HSE06 ΔSCF run on (100)-oriented orthorhombic Hf₀.₅Zr₀.₅O₂ on amorphous SiO₂, Zr atom (bonded to 6 O at 1.96 to 2.43 Å; 2.6 Å from the defect's centre; 1.5 Å into the orthorhombic Hf0.5Zr0.5O2 from the interface) at an O vacancy with added 2 H (charge +4; 0.4 Å into the amorphous SiO2 from the interface) in a stack (remark: atoms' shifts narrowly missed their lab check; one small model of the interface; the alloy is an ordered stand-in; the passivant doesn't stay bonded at the defect) finished: core-level Zr 3d binding-energy shift (relative to the mean line inside the orthorhombic Hf0.5Zr0.5O2 without the defect) = 1.67 eV
r2SCAN ΔSCF run on cubic yttrium sesquioxide (Ia3̄), Zr replacing Y complexed with Zr replacing Y, charge 0, on the Y site with 6 O at 2.25 to 2.33 Å, atom: Zr with 6 O at 2.10 to 2.72 Å, part of the defect (remark: such values missed their lab check, which had only other elements) finished: core-level Zr 3d binding-energy shift (relative to Zr on Y's site at charge +1) = -1.54 eV, initial-state part of the Zr 3d shift (relative to Zr on Y's site at charge +1) = -0.82 eV, final-state (screening) part of the Zr 3d shift (relative to Zr on Y's site at charge +1) = -0.72 eV